Calculated properties

With r²SCAN, we obtain for an O atom (bonded to 4 In; to 3 In and 1 Zn without the defect; 2.81 Å from the defect) at interstitial H (charge -1; as a hydroxyl; nearest metals Zn at 2.3 Å, In at 2.6 Å, Zn at 2.9 Å, In at 2.9 Å and Ga at 2.9 Å) in underdense amorphous InGaZnO₄ of density 5.53 g/cm³ (remark: such values missed their lab check; a learned potential made the glass; metals trap two of the electrons, and in HSE06 such forms are almost never as stable as charge +1) a ¹⁷O QCC (C_Q) of 2.36 MHz and a quadrupolar asymmetry parameter ηQ of 0.70.